1. GaAlP2 (P21/m), neutral antisite Ga on the Al sublattice, 32 atoms per supercell, pure elements as reference: HSE06 (remark: doubtful: it includes the strain energy of another functional's geometry) E_form 0.16 eV